Formula & Case & Method & Remark & Result \\
\hline
COS on unpassivated TiN(100) & coverage 0.86 per nm², intact & rev-vdW-DF2 & - & shortest O_ads–Ti_surf bond distance 2.12 Å \\
HCOOH adsorbed on bare rutile TiO2(110) & coverage 0.87 per nm², intact & r²SCAN+rVV10 & at best metastable, as a reacted form is lower in r2SCAN+rVV10 & shortest O_ads–Ti_surf bond distance 2.08 Å; H-bond distance (shortest), adsorbate O-H donor, H···O acceptor 1.41 Å; maximum adsorption-induced O–H bond length change 0.091 Å; maximum adsorption-induced C–O bond length change -0.067 Å; maximum adsorption-induced C–H bond length change -0.003 Å \\
dicobalt hexacarbonyl tert-butylacetylene adsorbed on bare C54-TiSi2(001) & coverage 0.64 per nm², intact & rev-vdW-DF2 & partly dissociated, with a bond stretched by over 18%; the thin slab distorts; the surface is metastable, as it has a lower form & shortest O_ads–Ti_surf bond distance 1.93 Å \\